We ran HSE06 on a complex of a vacancy on the aluminum sublattice and a carbon dopant on an aluminum site in corundum (Al<sub>2</sub>O<sub>3</sub>) (charge 0, spin 1, about C1 symmetry, nucleus: Al with 6 O at 1.81 to 2.05 Å, 10.75 Å from the atom with the most spin) (remark: the ground state is unsure; the isotropic part lacks core polarization) and found that its principal ²⁷Al hyperfine value (smallest in size) is -9.80 MHz, its principal ²⁷Al hyperfine value (middle in size) is -11.1 MHz and its principal ²⁷Al hyperfine value (largest in size) is -11.3 MHz. We ran HSE06 on S on N's site next to S on N's site in wurtzite AlN [P63mc] (charge -1, spin 1/2, about Cs symmetry, nucleus: Al with 4 N at 1.89 to 1.91 Å, 2.64 Å from the atom with the most spin, mean of 2 alike) (remark: the isotropic part lacks core polarization) and found that its principal ²⁷Al hyperfine value (smallest in size) is -3.33 MHz, its principal ²⁷Al hyperfine value (middle in size) is -3.40 MHz and its principal ²⁷Al hyperfine value (largest in size) is 24.0 MHz.